DFT results

Within r2SCAN, Sr2CuH6 (space group Fm-3m) is found to have a largest atomic magnetic moment of 0.25 μ_B, a spontaneous magnetization of 0.00 T, an unsigned degree of spin polarisation at E$_F$ of 0.0 % and an energy advantage of parallel spin alignment over the best alternative arrangement of -7 meV per magnetic atom.
La$_6$OsBi$_2$ (space group P$\bar{6}$2m) was studied in r2SCAN+rVV10, where its largest atomic magnetic moment equals 0.37 μ_B, its spontaneous magnetization equals 0.16 T, its unsigned degree of spin polarisation at E$_F$ equals 23 % and its energy advantage of parallel spin alignment over the best alternative arrangement equals 56 meV per magnetic atom.
Mg$_5$CoO$_6$ (space group C2/m) was studied in r2SCAN+U, where its largest atomic magnetic moment equals 2.61 μ_B, its spontaneous magnetization equals 0.00 T and its energy advantage of parallel spin alignment over the best alternative arrangement equals -1 meV per magnetic atom.
NbMoCl$_8$ (space group C2) was studied in r2SCAN+rVV10, where its largest atomic magnetic moment equals 0.62 μ_B and its spontaneous magnetization equals 0.00 T.